Computed values

At the GGA-PBEsol level, WSiC<sub>2</sub> [Cm, #8] (under biaxial strain of -2.4% in the (001) plane) shows a calculated band gap E<sub>g</sub> of 0.00 eV. According to GGA-PBEsol, Hf2Nb3 [Fmmm] has a calculated band gap E<sub>g</sub> of 0.00 eV. At the HSE03 level, ordered CdS<sub>0.5</sub>Te<sub>0.5</sub> [P3m1, #156] (ordered, space group P3m1, 25% unlike pairs) shows a calculated band gap E<sub>g</sub> of 0.70 eV. According to SCAN, beta-AlNi (under an applied pressure of 2.5 GPa) has a calculated band gap E<sub>g</sub> of 0.00 eV. In experiments on AlNi (CsCl structure, Pm-3m) at ambient pressure, the band gap is 0 eV (metallic, no gap).